Ge4S2TeSe [Pm], 2/2 SL by PBEsol -> E_form -0.22 eV atom⁻¹
CsVI3 [P63/mmc] by RPBE (remark: doubtful: it includes the strain energy of another functional's geometry) -> E_form -1.20 eV atom⁻¹
WTe2, sheet by LDA (remark: doubtful: it includes the strain energy of another functional's geometry) -> E_form -0.01 eV atom⁻¹
TaVNb2N4 [Pmm2], 2 + 2 superlattice by LDA -> E_form -1.54 eV atom⁻¹